Calculated properties

r²SCAN gives the (001) surface of Nb7B4C4 (Immm) a work function of 3.15 eV. r²SCAN predicts that the (102) surface of CaMnFeGe2 (P4/nmm) has a work function of 3.63 eV. r²SCAN gives the (331) surface of Mn2VGe (Fm-3m) a work function of 3.93 eV. r²SCAN gives a (31-1)-oriented surface of monoclinic PaFeAl (No. 12) (non-spin-polarized) a work function of 3.57 eV. r²SCAN+rVV10 predicts that a (11-20)-oriented surface of hexagonal BaAl5 (No. 191) has a work function of 3.80 eV. r²SCAN predicts that the (110) surface of Ti2NbO5 (C2/m) has a work function of 3.56 eV. r²SCAN gives the (010) surface of UPt (Cmcm) a work function of 3.62 eV. r²SCAN gives the (101) surface of Ta4GeB (P4/nbm) a work function of 3.88 eV. r²SCAN gives a (101)-oriented surface of orthorhombic GdPdAl (No. 62) a work function of 2.94 eV. r²SCAN gives a (010)-oriented surface of orthorhombic Ti3GaC (No. 63) a work function of 4.13 eV. r²SCAN+rVV10 predicts that a (20-1)-oriented surface of monoclinic MnTa2Te6 (No. 12) has a work function of 5.05 eV. r²SCAN predicts that the (10-12) surface of ω-Zr (P6/mmm) has a work function of 3.54 eV. As measured, Zr (α, P63/mmc) has a work function of 4.05 eV.